Compound & Space group & Case & Theory & Remark & Result \\
\hline
Mg4ZnO5 & Cmc21 & (150) surface & the study of adsorption in HSE06 (starting from r2SCAN's structures) & - & adsorption energy of H by HSE06 0.28 eV \\
niobium molybdenum telluride (Nb$_{4}$MoTe$_{4}$) & I4/m & (110) slab, slab: large & the study of adsorption in HSE06 (starting from r2SCAN's structures) & at this coverage & adsorption energy of H by HSE06 0.59 eV; adsorption energy of OH by HSE06 -0.17 eV; adsorption energy of H less that of OH by HSE06 0.76 eV \\
HoGa2 & P6/mmm & (10-11) surface & the study of adsorption in HSE06 (starting from r2SCAN's structures) & - & adsorption energy of H by HSE06 -0.50 eV \\
Hf2SnN MAX phase & P63/mmc & (0001) surface & the study of adsorption in HSE06 (starting from r2SCAN's structures) & - & adsorption energy of H by HSE06 -1.45 eV; adsorption energy of N by HSE06 -3.07 eV; adsorption energy of H less that of N by HSE06 1.62 eV \\
strontium iridium oxide (Sr$_{4}$IrO$_{6}$) & R$\bar{3}$c & (11$\bar{2}$0) slab & the study of adsorption in HSE06 (starting from r2SCAN's structures) & - & adsorption energy of H by HSE06 -1.07 eV \\
zirconium tungsten nitride (Zr$_{15}$WN$_{16}$) & P$\bar{6}$m2 & (10$\bar{1}$0) slab & the study of adsorption in HSE06 (starting from r2SCAN's structures) & on one of two sides that nearly tie & adsorption energy of H by HSE06 -1.04 eV; adsorption energy of H less that of N by HSE06 0.49 eV \\
calcium aluminum carbide (CaAl$_{2}$C$_{2}$) & P$\bar{3}$m1 & (01$\bar{1}$1) slab, slab: large & the study of adsorption in HSE06 (starting from r2SCAN's structures) & - & adsorption energy of H by HSE06 -0.06 eV \\
MgZn2O3 & P31m & (10-10) surface & the study of adsorption in HSE06 (starting from r2SCAN's structures) & at this coverage & adsorption energy of H by HSE06 0.67 eV \\
K$_{8}$FeSb$_{7}$S$_{16}$(110) slab & C2 & slab: large & the study of adsorption in HSE06 (starting from r2SCAN+rVV10's structures) & on one of two sides that nearly tie & adsorption energy of H by HSE06 -0.27 eV \\
LiSr$_{2}$Zn$_{2}$GaN$_{4}$(401) slab & C2/m & - & the study of adsorption in HSE06 (starting from r2SCAN's structures) & at this coverage & adsorption energy of H by HSE06 -0.24 eV \\
Hf$_{3}$TaSi$_{6}$As$_{2}$(001) slab & P$\bar{1}$ & - & the study of adsorption in HSE06 (starting from r2SCAN's structures) & - & adsorption energy of H by HSE06 -0.12 eV; adsorption energy of OH by HSE06 0.56 eV; adsorption energy of H less that of OH by HSE06 -0.68 eV \\
Y2O3 & R-3c & (01-12) surface & the study of adsorption in HSE06 (starting from r2SCAN's structures) & - & adsorption energy of H by HSE06 0.86 eV \\